Calculated properties

formula  space group  system  functional  remark  result
pair of neutral Te and La atoms in vacuum  -  most stable electronic state found, plus sign indicates excess positive charge on the La side  scalar-relativistic r2SCAN  -  electric dipole moment μ(r = 0.35 Å) -0.63 D; electric dipole moment μ(r = 0.4 Å) 1.18 D; electric dipole moment μ(r = 0.45 Å) 1.61 D; electric dipole moment μ(r = 0.5 Å) 0.25 D; electric dipole moment μ(r = 0.6 Å) 1.35 D; electric dipole moment μ(r = 0.7 Å) -0.24 D
SiCl3CH3 adsorbed on Ni(111)  -  -  optB88-vdW//rev-vdW-DF2  the same calculation in rev-vdW-DF2 missed its lab check on binding energies  ΔG_ads (harmonic approximation, 200 °C, 10 Pa) 0.59 eV; ΔG_ads (harmonic approximation, 300 °C, 10 Pa) 0.83 eV; ΔG_ads (harmonic approximation, 400 °C, 10 Pa) 1.06 eV
excess Cu atom dissolved in fluorosilicate glass (SiOF) at 7% F  -  charge state +1, averaged over cells  HSE06 on r2SCAN geometries  not checked against measurements; the glass is a bond-switching model  migration barrier over 10 Å from the lowest-energy site 0.62 eV
reaction C2H6* → 2 CH3* on N-terminated ε-TaN(10-11)  -  -  harmonic transition-state theory on r2SCAN+rVV10//rev-vdW-DF2  the same calculation in rev-vdW-DF2 missed its lab check on barriers  200 °C forward rate constant, log10(k/s⁻¹) -5.6; 300 °C forward rate constant, log10(k/s⁻¹) -2.5; 400 °C forward rate constant, log10(k/s⁻¹) -0.2; log₁₀(k_−1/s⁻¹), reverse step, per site with θ = 1 for each reacting adsorbate, T = 300 °C -12.2; log10 of the fraction of gas-phase collisions with the surface that lead to reaction at 300 °C -12.0
gaseous Ni(CO)(PMe3)  -  name: carbonyl(trimethylphosphine)nickel  binary-encounter-Bethe (BEB) theory on Hartree-Fock orbitals with an ωB97M-V threshold  not checked against measurements; its ionization threshold is unsure; Hartree-Fock's electronic state may differ from DFT's  total electron ionization (EI) cross-section maximum 18.3 Å²; electron energy E_max at peak ionization cross section 85 eV
gas-phase reaction SbH2(NEt2) → SbH3 + EtN=CHMe  -  -  PBE0-D3(BJ)  not checked against measurements  reaction enthalpy at 298 K 55.3 kJ/mol; entropy change of the reaction at 298 K and 1 bar 164 J/(mol K)
thermal ALD of RuAl on Al-terminated RuAl(100) from Ru(chd)(CO)3, then Al(N(CH3)2)3, then H2  -  doses: 10 Pa for 2 s then 100 Pa for 10 s then 100 Pa for 10 s, with 5 s purges, chd: 1,3-cyclohexadiene  a mean-field microkinetic model on rev-vdW-DF2 (worse than guessing on published processes)  this model missed its lab check; growth from the precursor alone may be false; the model has no sink for the precursor's carbon, so any that stays limits growth; the cycles deposit an excess of the co-reactant's metal, off the film's composition, with solid C favoured; the co-reactant alone keeps depositing its own metal  net GPC (Al, 400 °C) 1300 atoms/nm²; net GPC (Ru, 400 °C) 0.27 atoms/nm²
gaseous Hf(NHMe)(OMe)2  -  name: dimethoxo(methylamido)hafnium  ωB97M-V//ωB97X-D3(BJ)  not checked against measurements  IE_ad 5.74 eV
gas-phase reaction Hf(MeCp)2Me(OMe) + HF → Hf(MeCp)MeF(OMe) + MeCpH  -  -  PBE0-D3(BJ)  not checked against measurements  reaction enthalpy at 298 K -43.5 kJ/mol; entropy change of the reaction at 298 K and 1 bar 70 J/(mol K)
wz-Al0.67Sc0.33N with a cation-site Ga concentration of 16.7%  -  (0001)-oriented film at +1% biaxial strain, single Al24Sc16Ga8N48 special quasirandom structure  r2SCAN+rVV10  -  density ρ 3.816 g/cc; effective polar phonon frequency (⊥ c) 584 cm-1; effective polar phonon frequency along c 463 cm-1
amorphous In-Ga-Zn oxide (In:Ga:Zn = 3:1:2)  -  O atom (neighbours Zn at 1.90 Å (which has 4 O), In at 2.05 Å (5 O), In at 2.06 Å (6 O)), defect-free, quenched sample 1, 1 eV broadening, energy scale calibrated to ZnO's measured peak  r2SCAN with a full core hole  such values missed their lab check; a learned potential made the glass  energy of the 5th of 5 peaks in the oxygen K-edge X-ray absorption spectrum 544.6 eV
cubic Ir  Fm-3m, no. 225  V_Ir at a 60° dislocation with Burgers vector 1/2⟨110⟩, slip vector 1/2⟨110⟩ on (111), line sense along ⟨110⟩, one defect per 8.1 Å of dislocation length  r2SCAN on PBEsol geometries  this method missed its lab check in other metals  Eb to the dislocation, positive if attractive 0.96 eV
bare copper(111)  -  reaction Ta(NMe2)5 → C10H29N5Ta* + H* (by C-H scission; Ta(NMe2)5 = pentakis(dimethylamido)tantalum) at a full inhibitor layer of acetic acid (bound by AcOH → C2H3O2* + ½ H2; 6.7 per nm²), less one molecule per cell,, A = 1.48 nm², P = 10 Pa  transition-state theory on r2SCAN+rVV10  not checked against measurements; assumes that the H is carried off; the inhibitors move aside, over an unknown barrier; with estimated vibrations  log10 of net reaction events per site per second at 150 °C, disregarding competing reactions -12.0; log10 of net reaction events per site per second at 250 °C, disregarding competing reactions -10.1; log10 of net reaction events per site per second at 350 °C, disregarding competing reactions -8.7
Ge  -  Se_Ge, μ_tot(q = +2) = 0 μB, μ_tot(q = +1) = 1 μB  HSE06  such energies were too low in their lab check  vertical emission energy for radiative electron capture at charge state +2 0.47 eV; vertical optical transition energy for electron ionization at q = +1 0.52 eV; classical (Franck-Condon) emission energy for radiative hole capture at charge +1 0.28 eV; optical ionization energy (vertical) for hole detrapping from charge +2 0.33 eV
near-interface O vacancy in SiO2/Si3N4  -  z = 5.2 Å into a-SiO2 (z = 0 at interface 2), bonding neighbors: 2 Si  TASK  one site in one model; shallow levels aren't counted  lowest-formation-energy charge state across the whole amorphous Si3N4 band gap 0.00 e
amorphous mixed oxide of indium, gallium and zinc in the atomic proportions 3:2:1  -  In atom (neighbours O at 2.05, 2.06, 2.07 and 2.08 Å; nearest metal Zn at 3.11 Å; 4.8 Å from the defect) at an O vacancy (charge +1; the missing O was bonded to 1 In and 2 Ga; nearest metals Ga at 1.8 Å, Ga at 2.1 Å, In at 2.6 Å, Ga at 3.3 Å and Zn at 3.6 Å)  LAK on r2SCAN geometries  a learned potential made the glass; it may ionize in a larger cell; this form is never the stable one in HSE06  s contribution to the local spin moment in the PAW sphere 0.004 electrons; p-electron spin moment of the atom within its PAW sphere 0.001 electrons; d-orbital spin population in the atom's PAW sphere 0.000 electrons
aqueous [SiF4(H2O)2]  -  octahedral, singlet  B3LYP-D4/C-PCM with no outer waters  -  shortest Si–F bond length 1.650 Å; largest silicon–fluorine bond distance 1.658 Å; r_min(Si–O_water) 1.927 Å; longest Si–O(H2O) bond 1.939 Å
Al-terminated γ-TiAl(110) surface with adsorbed Al(CH3CH(CH2)CH3)Br2  -  -  detailed balance with unit sticking on optB88-vdW//rev-vdW-DF2  the same calculation in rev-vdW-DF2 missed its lab check on binding energies  log10(kd/s⁻¹) for desorption at 200 °C -2.6; log10(kd/s⁻¹) for desorption at 300 °C 1.0; log10(kd/s⁻¹) for desorption at 400 °C 3.4
low-density a-InGaZnO4 (ρ = 4.75 g/cm³)  -  Zn atom (bonded to 4 O; 2.80 Å from the defect) at an O vacancy (charge 0; the missing O was bonded to 2 In and 1 Zn; nearest metals In at 2.1 Å, In at 2.2 Å, Zn at 2.5 Å, Zn at 2.8 Å and Zn at 3.6 Å)  HSE06 on r2SCAN geometries  such values missed their lab check; a learned potential made the glass  ⁶⁷Zn quadrupolar coupling constant C_Q 31.4 MHz
clean (110) surface of tungsten  -  N atom (in C6H18N3Ti; bonded to 2 C and Ti) of the adsorbed product of the step Ti(NMe2)4 → Ti(NMe2)3* + NMe2*, coverage = 0.88/nm2  RPBE ΔSCF on r2SCAN+rVV10 geometries  not checked against measurements; the product may have lower forms  Fermi-referenced N 1s BE plus the adsorbate-free surface's work function, minus the 1s BE of nitrogen bonded to 2 C and Ti in gas-phase TDMAT -0.32 eV
bare TiN(100)  -  SiH2I2 adsorbed on a full inhibitor layer of butanethiol (bound by BuSH → C4H9S* + ½ H2; 5.6 per nm²), less one molecule per cell,, 1.78 nm² cell  r2SCAN+rVV10  not checked against measurements; the reference layer relaxed to a lower form  adsorption energy for molecular (undissociated) adsorption, negative if favorable -0.41 eV
bare Mo(110) surface versus an amorphous Si3N4 surface with 4.3 NH2 per nm² and 4.3 NH per nm²  -  initial uptake of Mo(CO)6 after the inhibitor bis(dimethylamino)dimethylsilane (100 Pa; a full layer wherever it stays), precursor supplied at 10 Pa  transition-state theory on r2SCAN+rVV10 (no better than guessing on published processes)  this method missed its lab check on sticking probabilities; first steps on ideal surfaces, not a film's selectivity; one patch of a glass that a learned potential made; the slab has a lower form; this approach missed its lab check on selectivity; uptake on Mo(110) is rough  log10[uptake rate on Mo(110) / uptake rate on Si3N4] at 150 °C 2.3; log10[uptake rate on Mo(110) / uptake rate on Si3N4] at 250 °C 1.6; log10[uptake rate on Mo(110) / uptake rate on Si3N4] at 350 °C 1.1
bare C54-TiSi2(001)  -  Ta atom (in C12H29N3Ta; bonded to 3 N, and to 2 Si and Ti of the surface) of reacted Ta(NtBu)(NEt2)3 (split into C12H29N3Ta (on Si and Ti) and C4H10N (on Si and Ti)), coverage 0.64 per nm²  r2SCAN on r2SCAN+rVV10 geometries  the thin slab distorts; the surface is metastable, as it has a lower form; other products may be lower  ground-state Bader charge of Ta 1.87 e; final-state partial charge on Ta from Bader analysis, including the charge of the core hole 1.41 e; Bader electron gain ΔN of the adsorbate in response to core ionization (overestimates the transferred charge) 1.08
the gas-phase dissociative ionization e⁻ + WSF2 → WF2 + S⁺ + 2 e⁻  -  -  ωB97M-V//ωB97X-D3(BJ)  not checked against measurements; a ground state's spin is unsure  thermochemical threshold at 0 K 15.48 eV